| Compound | Case | Functional | Remark | Shortest Al-O bond distance [angstrom] | Distance from Al to its farthest bonded O neighbor [angstrom] | Aluminum–chlorine bond distance to the adsorbate [angstrom] |
|---|---|---|---|---|---|---|
| clean amorphous Al2O3 surface | surface Al atom (bonded to 3 O, and to Cl of the adsorbate; 0.2 Å below the adsorbate-free surface's top heavy atom) beside reacted TiCl4 (split into Cl3Ti (on Al and O) and Cl (on Al)), coverage = 0.90/nm2 | r2SCAN+rVV10 | one small patch, and a learned potential made the glass; other products may be lower | 1.67 | 1.78 | 2.26 |